Simulation summary

Task: estimate the ωB97M-V//ωB97X-D3(BJ) result for the dissociative attachment process e + SiCl(NCO) → Cl + Si(NCO)⁻ in the gas phase (remark: not checked against measurements).
Answer: thermochemical threshold energy at 0 K 3.38 eV

Task: estimate the PBE0-D3(BJ)//ωB97X-D3(BJ) result for the gas-phase dissociative electron attachment e⁻ + Li(dmae) → Li + dmae⁻ (dmae: 2-dimethylaminoethoxo) (remark: not checked against measurements).
Answer: thermochemical threshold energy at 0 K 2.36 eV

Task: estimate the PBE0-D3(BJ)//ωB97X-D3(BJ) result for the gas-phase ion-pair formation e⁻ + WCp(CO)2(NO) → W(CO)2(NO)⁺ + Cp⁻ + e⁻ (remark: not checked against measurements).
Answer: thermochemical threshold energy at 0 K 10.87 eV

Task: estimate the CCSD(T)//ωB97X-D3(BJ) result for the gas-phase electron–SiHFCl2 collision process yielding the SiFCl2⁺ fragment ion, a neutral H atom and 2 free electrons (remark: not checked against measurements).
Answer: thermochemical threshold energy at 0 K 12.17 eV

Q: What does PBE0-D3(BJ)//ωB97X-D3(BJ) give for the gas-phase dissociative ionization e⁻ + HfCl4(PMe3) → HfCl4⁺ + PMe3 + 2 e⁻ (remark: not checked against measurements)?
A: The thermochemical threshold energy at 0 K is 12.36 eV.

Q: What does PBE0-D3(BJ)//ωB97X-D3(BJ) give for the gas-phase dissociative electron attachment e⁻ + SeH(NMe2) → Se(NMe2) + H⁻ (remark: not checked against measurements)?
A: The thermochemical threshold energy at 0 K is 2.02 eV.

Task: estimate the CCSD(T)//ωB97X-D3(BJ) result for the gas-phase dissociative ionization e⁻ + AsHEt → AsH⁺ + C2H5 + 2 e⁻ (remark: not checked against measurements).
Answer: thermochemical threshold energy at 0 K 11.88 eV

Q: What does CCSD(T)//ωB97X-D3(BJ) give for the dissociative attachment process e + FeI(CO)2 → I + Fe(CO)2⁻ in the gas phase (remark: not checked against measurements; a ground state's spin is unsure)?
A: The thermochemical threshold energy at 0 K is 1.96 eV.

Task: estimate the PBE0-D3(BJ)//ωB97X-D3(BJ) result for the dissociative attachment process e + GaF2I → F + GaFI⁻ in the gas phase (remark: not checked against measurements).
Answer: thermochemical threshold energy at 0 K 1.92 eV

Task: estimate the CCSD(T)//ωB97X-D3(BJ) result for electron attachment to an isolated YO(OH) molecule with dissociation into neutral YO and the OH⁻ anion (remark: not checked against measurements).
Answer: thermochemical threshold energy at 0 K 2.78 eV

Task: estimate the PBE0-D3(BJ)//ωB97X-D3(BJ) result for the gas-phase ion-pair dissociation e⁻ + MnF2 → MnF⁺ + F⁻ + e⁻ (remark: not checked against measurements).
Answer: thermochemical threshold energy at 0 K 10.25 eV

Q: What does r2SCAN-D4//ωB97X-D3(BJ) give for the gas-phase electron-impact dissociative ionization e + MoBr(CO) → MoBr⁺ + CO + 2e (remark: not checked against measurements)?
A: The thermochemical threshold energy at 0 K is 9.88 eV.

Task: estimate the PBE0-D3(BJ)//ωB97X-D3(BJ) result for the gas-phase dissociative ionization e⁻ + GaMe2(dmp) → GaMe(dmp) + CH3⁺ + 2 e⁻ (dmp: 3-dimethylaminopropyl) (remark: not checked against measurements).
Answer: thermochemical threshold energy at 0 K 13.20 eV

Q: What does CCSD(T)//ωB97X-D3(BJ) give for the gas-phase electron–InH2(OH2) collision process yielding the InH(OH2)⁺ fragment ion, a neutral H atom and 2 free electrons (remark: not checked against measurements)?
A: The thermochemical threshold energy at 0 K is 8.71 eV.

Task: estimate the ωB97M-V//ωB97X-D3(BJ) result for the process WSF3(g) + e⁻ → WSF2(g) + F⁺(g) + 2e⁻ (remark: not checked against measurements).
Answer: thermochemical threshold energy at 0 K 22.26 eV

Q: What does ωB97M-V//ωB97X-D3(BJ) give for the gas-phase electron–TaF5(PH3) collision process yielding the TaF4(PH3)⁺ fragment ion, a neutral F atom and 2 free electrons (remark: not checked against measurements)?
A: The thermochemical threshold energy at 0 K is 12.80 eV.

Q: What does ωB97M-V//ωB97X-D3(BJ) give for the gas-phase ion-pair formation e⁻ + GeH2(thf) → GeH2⁻ + THF⁺ + e⁻ (thf: tetrahydrofuran) (remark: not checked against measurements)?
A: The thermochemical threshold energy at 0 K is 8.96 eV.

Task: estimate the r2SCAN-D4//ωB97X-D3(BJ) result for electron attachment to an isolated ZrCl(OH)3 molecule with dissociation into neutral ZrCl(OH)2 and the OH⁻ anion (remark: not checked against measurements).
Answer: thermochemical threshold energy at 0 K 3.65 eV

Task: estimate the ωB97M-V//ωB97X-D3(BJ) result for the gas-phase ion-pair formation e⁻ + InCl2(NEt2) → InCl(NEt2)⁺ + Cl⁻ + e⁻ (remark: not checked against measurements).
Answer: thermochemical threshold energy at 0 K 7.04 eV

Q: What does ωB97M-V//ωB97X-D3(BJ) give for the gas-phase ion-pair formation e⁻ + AlMe2(OH2) → AlMe2⁻ + H2O⁺ + e⁻ (remark: not checked against measurements)?
A: The thermochemical threshold energy at 0 K is 12.05 eV.

Task: estimate the ωB97M-V//ωB97X-D3(BJ) result for the gas-phase dissociative ionization e⁻ + MoF5(NHtBu) → MoF4(NHtBu) + F⁺ + 2 e⁻ (remark: not checked against measurements).
Answer: thermochemical threshold energy at 0 K 20.50 eV

Task: estimate the r2SCAN-D4//ωB97X-D3(BJ) result for the gas-phase ionizing electron–Mo(CF3)F5 collision yielding F + Mo(CF3)F4⁺ + 2e with the ion in a rearranged structure (remark: not checked against measurements).
Answer: thermochemical threshold energy at 0 K 13.32 eV

Task: estimate the PBE0-D3(BJ)//ωB97X-D3(BJ) result for the gas-phase dissociative ionization e⁻ + BCl2(SMe) → BCl2⁺ + SMe + 2 e⁻ (remark: not checked against measurements).
Answer: thermochemical threshold energy at 0 K 11.79 eV

Task: estimate the ωB97M-V//ωB97X-D3(BJ) result for the gas-phase dissociative electron attachment e⁻ + NbO(OMe)3 → Nb(OMe)3⁻ + O (remark: not checked against measurements).
Answer: thermochemical threshold energy at 0 K 7.49 eV